Cu2AgNi in R-3m, (11-20)-oriented surface, film thickness 3.9 Å / hybrid DFT (HSE06) (remark: doubtful) / work function φ 4.15 eV
FeScC2 in P4/nmm, (100)-oriented surface, film thickness 9.9 Å / hybrid DFT (HSE06) / DOS within ~0.2 eV of E_F 0.230 states/eV per atom / degree of spin polarisation around E_F -24.58 % / largest on-site spin moment 3.034 Bohr magnetons
Ta2Si in I4/mcm, Ir substituting for Si, 1 in 8 / r²SCAN+SOC / DOS within ~0.4 eV of E_F 0.511 states/eV per atom
GaInAs2 in Pmc21, (110) surface, 10.7 Å film / hybrid DFT (HSE06) / valence band maximum below the vacuum level 5.29 eV
CsAgCl2 in Cmcm, (001) surface, 8.3 Å film / DFT (PBEsol) / electron affinity χ 2.70 eV
Pd3NiTi2Si2Ge2 in C2 / MS-PBEl (remark: doubtful: it includes the strain energy of another functional's geometry) / E_form -0.51 eV/atom
TaGdNaKO5 in P4/nmm / DFT (PBEsol) / average volume per atom 14.5 Å3/atom
PdMoHf2 in Fm-3m, neutral hafnium-on-molybdenum antisite (Hf_Mo), 32-site supercell, all Δμ = 0 relative to the elemental phases / hybrid DFT (HSE06) (remark: doubtful: it includes the strain energy of another functional's geometry) / formation enthalpy 2.01 eV
Ba5As2 in C2/c, barium-site strontium (Sr_Ba) (4-fold site), with 5% strontium / vdW-DF3-opt2 / DOS within ~0.4 eV of E_F 0.959 states/eV per atom
Ag3PS4 in Pmn2_1, silver-site zirconium (Zr_Ag) (site 1 of 2), substituted fraction x = 1/12 / SCAN+rVV10 / net μ_spin per cell 1 Bohr magnetons / largest on-site spin moment 0.369 Bohr magnetons
FeLa3C3 in Cmcm, (110)-oriented surface, film thickness 13.4 Å / HSE03 / calculated bandgap 0.00 eV
PbTe2 in Pnnm, (001) surface, 4.7 Å film / hybrid DFT (HSE06) / electron affinity χ 3.43 eV